DFT results

Er-Au-Sn compound ErAuSn in P63mc, hexagonal by DFT-r2SCAN => density of electronic states at εF 0.11 per eV per atom
Ag2MgS4Si in I-4, tetragonal by DFT-r2SCAN => Vzz at the Mg nucleus -0.38 ×10²¹ V/m², asymmetry parameter of the electric field gradient at Mg 0.00, absolute value of the nuclear quadrupole coupling constant of magnesium 1.83 MHz, Mg NQR frequency ν_NQR (highest line) 0.549 MHz, Vzz at the Si nucleus -0.04 ×10²¹ V/m², asymmetry parameter of the electric field gradient at Si 0.00